Crystal, Symmetry, Method, Incompressibility [GPa]
monoclinic Nb4O5N3, "Cm, monoclinic", r²SCAN, 173